crystal & symmetry & system & method & remark & direction-averaged hole mass mh (harmonic mean) [m_0] \\
\hline
CFN & Imm2 & at 2 GPa & rSCAN & - & 2.662 \\
C₄₀H₄₂ & P1̄ & at 1 GPa & mBEEF & doubtful & 3.149 \\
CsScTe₂ & Ama2 & - & GGA-PBEsol & doubtful & 1.423 \\
Ga₂TaPO₈ & Cmmm & at 6 GPa & r²SCAN & - & 1.889 \\